optB88-vdW predicts that NaLi5TePo2 (space group Imm2) (remark: doubtful: the cell isn't fully relaxed) has an energy of mixing ΔE$_{mix}$ (reference states: Na$_{6}$TePo$_{2}$ and Li$_{6}$TePo$_{2}$, both in space group Immm) of 19.93 meV atom⁻¹. CAM-B3LYP gives rhombohedral LuScB$_{2}$O$_{6}$ (space group R$\bar{3}$, #148) (-0.5% uniaxial strain along [0001]) a calculated bandgap energy of 9.97 eV.